Q: What does rigid-ion Morse (force field) give for ordered Sn0.5Si0.5O2 (F-43m, No. 216)?
A: The lowest zone-center optical phonon frequency (negative if imaginary) is 76.52 cm^-1.

Task: estimate the GGA-PBEsol result for InGaAlAs3 (P3m1).
Answer: lowest zone-center optical phonon frequency (negative if imaginary) 42.86 cm^-1

Q: What does MACE-MPA-0 (machine-learned potential) give for Co7V4Ge6 (Im-3m, No. 229)?
A: The lowest zone-center optical phonon frequency (negative if imaginary) is 35.37 cm^-1.

Q: What does GGA-PBEsol give for ordered In0.8Ga0.2P (R3m, No. 160)?
A: The lowest zone-center optical phonon frequency (negative if imaginary) is 39.43 cm^-1.

Q: What does GGA-PBE give for WC-type vanadium nitride?
A: The lowest zone-center optical phonon frequency (negative if imaginary) is 540.7 cm^-1.

Q: What does Tersoff (force field) give for GeSi5 (I-4m2, No. 119) (-0.75% biaxial strain in the (001) plane)?
A: The lowest zone-center optical phonon frequency (negative if imaginary) is 167.6 cm^-1.

Q: What does rVV10 give for α-tin monoxide (P4/nmm, No. 129) (+1% biaxial strain in the (001) plane)?
A: The lowest zone-center optical phonon frequency (negative if imaginary) is 105.5 cm^-1.

Q: What does PET-OMat-S (machine-learned potential) give for Ge2SiC3 (Cm)?
A: The lowest zone-center optical phonon frequency (negative if imaginary) is 11.70 cm^-1.